First-principles data

bilayer of WSSe (S-W-Se from the bottom) on WSe2 midway between AbA BaB and AbA CbC stacking, site letters run upward, cations lowercase and anions uppercase, layers constrained to equal in-plane lattice constants by optB86b-vdW (remark: not checked against measurements) → electrostatic potential difference (vacuum above minus vacuum below) 642.4 mV
bilayer of WSSe (Se-W-S from the bottom) on MoSSe (Se-Mo-S from the bottom) in AbA CaC stacking, site letters run upward, cations lowercase and anions uppercase, layers constrained to equal in-plane lattice constants by rev-vdW-DF2 (remark: not checked against measurements) → electrostatic potential difference (vacuum above minus vacuum below) -1267.5 mV, rigid-layer shear (C) mode frequency 19.4 cm^-1, rigid-layer breathing mode frequency 30.8 cm^-1
parallel bilayer of Bi2Se3 on InSe in AbbA BcAbC stacking, site letters run upward, cations lowercase and anions uppercase, layers constrained to equal in-plane lattice constants by optB86b-vdW (remark: not checked against measurements) → electrostatic potential difference (vacuum above minus vacuum below) -16.1 mV, rigid-layer shear (C) mode frequency 12.1 cm^-1, rigid-layer breathing mode frequency 21.5 cm^-1
antiparallel SnSe₂ homobilayer with the stacking sequence AbC AcB, under 4 GPa of vertical compressive stress, atomic planes lettered upward, capitals mark anions by optB86b-vdW (remark: not checked against measurements) → electrostatic potential difference (vacuum above minus vacuum below) 54.8 mV, rigid-layer shear (C) mode frequency 29.8 cm^-1, rigid-layer breathing mode frequency 47.9 cm^-1, ⟨φ⟩_top − ⟨φ⟩_bottom (layer averages of the electrostatic potential at the atoms) 61.4 mV
MoSSe monolayer stacked on a WSe₂ monolayer in the AbA CaC configuration with its Se-Mo-S planes running upward, site letters run upward, cations lowercase and anions uppercase, layers constrained to equal in-plane lattice constants by optB86b-vdW (remark: not checked against measurements) → electrostatic potential difference (vacuum above minus vacuum below) -736.1 mV, rigid-layer shear (C) mode frequency 16.7 cm^-1, rigid-layer breathing mode frequency 28.5 cm^-1
parallel-stacked bilayer MoS₂ in AbA BcB registry, under 1 GPa of vertical compressive stress, atomic planes lettered upward, capitals mark anions by rev-vdW-DF2 (remark: not checked against measurements) → electrostatic potential difference (vacuum above minus vacuum below) -77.8 mV, rigid-layer shear (C) mode frequency 26.4 cm^-1, rigid-layer breathing mode frequency 43.8 cm^-1, VB1–VB2 splitting at K 85 meV, ⟨φ⟩_top − ⟨φ⟩_bottom (layer averages of the electrostatic potential at the atoms) -75.4 mV
parallel-stacked bilayer WSe₂ in AbA BcB registry, in-plane lattice strained +2% along both axes, site letters run upward, cations lowercase and anions uppercase by optB86b-vdW (remark: not checked against measurements) → electrostatic potential difference (vacuum above minus vacuum below) -58.2 mV, rigid-layer shear (C) mode frequency 15.1 cm^-1, rigid-layer breathing mode frequency 25.4 cm^-1, VB1–VB2 splitting at K 66 meV, ⟨φ⟩_top − ⟨φ⟩_bottom (layer averages of the electrostatic potential at the atoms) -56.9 mV
antiparallel-stacked heterobilayer of SnSe₂ atop GaSe with the stacking sequence AbbA CbA, site letters run upward, cations lowercase and anions uppercase, layers constrained to equal in-plane lattice constants by rev-vdW-DF2 (remark: not checked against measurements) → electrostatic potential difference (vacuum above minus vacuum below) -93.9 mV, rigid-layer shear (C) mode frequency 15.8 cm^-1, rigid-layer breathing mode frequency 25.5 cm^-1
bilayer of PtSSe (S-Pt-Se from the bottom) on H-MoTe2 midway between AbA BcA and AbA CaB stacking, site letters run upward, cations lowercase and anions uppercase, layers constrained to equal in-plane lattice constants by optB86b-vdW (remark: not checked against measurements) → electrostatic potential difference (vacuum above minus vacuum below) 323.9 mV
AcBbA BcCaB-stacked bilayer In₂S₃ (α-In₂Se₃ structure) with the tetrahedral sides facing each other, anion positions in capital letters, lowest atomic plane first by HSE06-D3(BJ) on r2SCAN+rVV10 geometries (remark: not checked against measurements; a layer's own planes slip at some shifts, so it may keep its form only by symmetry) → electrostatic potential difference (vacuum above minus vacuum below) 22.3 mV
antiparallel PtSe₂ homobilayer with the stacking sequence AbC AcB, anion positions in capital letters, lowest atomic plane first by rev-vdW-DF2 (remark: not checked against measurements) → electrostatic potential difference (vacuum above minus vacuum below) 85.0 mV, rigid-layer shear (C) mode frequency 18.2 cm^-1, rigid-layer breathing mode frequency 27.5 cm^-1, ⟨φ⟩_top − ⟨φ⟩_bottom (layer averages of the electrostatic potential at the atoms) 72.1 mV